DFT results

| formula | symmetry | method | result |
|---|---|---|---|
| PaIBr3 | No. 12 | r2SCAN+rVV10 | electron mass (along b) 4.3 m_e |
| Cs3NaTe2 | Ibam | r2SCAN+rVV10 | electron mass (along a) 0.26 m_e; electron mass (along b) 0.32 m_e; electron mass (along c) 0.35 m_e |
| C6H20CuNiO16 | No. 2 | r2SCAN+U+rVV10 | electron mass (along [111]) 16 m_e |
| RbBaPaSe4 | No. 107 | r2SCAN+rVV10 | electron mass (in the ab plane) 2.8 m_e |